DFT results

According to DFT-r2SCAN, CeB$_{2}$C$_{2}$ in Pbam has a formation energy of -0.42 eV per atom. At the DFT-r2SCAN level, Ni$_{2}$SrSiP$_{3}$ in P4$_{2}$/mmc shows a formation energy of -0.61 eV per atom. At the DFT-r2SCAN level, TiCdLu$_{2}$O$_{6}$ in Cm shows a formation energy of -3.14 eV per atom. At the DFT-PBE level, Bi$_{2}$Ge$_{2}$Sb$_{2}$Te$_{5}$ in R$\bar{3}$m shows a formation energy of -0.12 eV per atom. According to DFT-r2SCAN, ZrP2S6 in P42/m has a formation energy of -0.80 eV per atom. At the DFT-r2SCAN level, BiZr$_{2}$Te in P$\bar{6}$m2 shows a formation energy of -0.65 eV per atom. At the DFT-r2SCAN level, AlReGe in P4/mmm shows a formation energy of -0.22 eV per atom. At the DFT-PBE level, AgF3 in R-3c shows a formation energy of -1.02 eV per atom. At the DFT-r2SCAN level, Ni$_{3}$ReSc$_{2}$Lu$_{2}$ in Pn$\bar{3}$m shows a formation energy of -0.28 eV per atom. According to r²SCAN+D4, H$_{2}$O$_{2}$Cl$_{4}$ in C2 has a formation energy of -0.33 eV per atom. At the DFT-r2SCAN level, CuMgGe in P4/nmm shows a formation energy of -0.20 eV per atom. According to DFT-r2SCAN, AgCs$_{2}$Sb in Cmcm has a formation energy of -0.51 eV per atom. At the DFT-r2SCAN level, CoNbB in P4/nmm shows a formation energy of -0.47 eV per atom. At the r²SCAN+U level, NbCrCa$_{2}$O$_{6}$ in P2$_{1}$/c shows a formation energy of -3.13 eV per atom. According to DFT-r2SCAN, Ba10O in P-4 has a formation energy of -0.50 eV per atom. According to r²SCAN+U, CrMgO$_{2}$ in I4/mcm has a formation energy of -2.31 eV per atom.